Computed values

formula & symmetry & case & functional & remark & result \\
\hline
Ga5P4Sb & Imm2 & - & r²SCAN+D3(BJ) & doubtful: it includes the strain energy of another functional's geometry & formation energy from the elements -0.4 eV per atom \\
SnSiC2 & Cm & - & PET-OMat-S (machine-learned potential) & - & average volume per atom 14 Å³/atom \\
Mn3HgTe4 & P1, no. 1 & - & PET-OMat-S (machine-learned potential) & - & incompressibility 34 GPa \\
Ru7Rh & P-6m2, no. 187 & - & HSEsol+SOC & - & calculated electronic band gap 0.0 eV \\
In3GaS3Se3 & R3, no. 146 & (0001) biaxial strain, ε = -3% & HSE12 & - & elastic strain energy 21.62 meV/atom; average in-plane normal stress (+ tensile, − compressive) -5.236 GPa \\
Mg2In2Br5Cl & I4/mmm, no. 139 & - & GAM & - & average volume per atom 31 Å³/atom \\
CoPt8 & I4/mmm, no. 139 & - & MEAM (force field) & without LO-TO splitting & maximum zone-center phonon frequency (no LO-TO splitting) 184 cm-1 \\
kusachiite (bismuth cuprate) & - & - & mBEEF & not the ground state; doubtful: it includes the strain energy of another functional's geometry & formation energy from the elements -1.2 eV per atom \\
Zn2Si & Fm-3m, no. 225 & - & DFT (r2SCAN) & - & cell length a 5.838 Å; density ρ 5.303 g/cm^3; average nearest-neighbor distance 2.528 Å; mean separation ⟨d⟩ between zinc and its 4 closest neighbors 2.528 Å \\
BaKAuF6 & C2 & - & DFT-PBEsol & doubtful: it relaxed to a cell whose proportions differ from the given one's by over 8% & harmonic mean of the directional hole effective masses 4.457 m_0 \\
CaCuPtSi2 & I-4m2, no. 119 & - & DFT (r2SCAN) & - & average volume per atom 17 Å³/atom \\
SnPbSi & Imm2, no. 44 & - & DFT (r2SCAN) & - & formation energy from the elements 0.3 eV per atom \\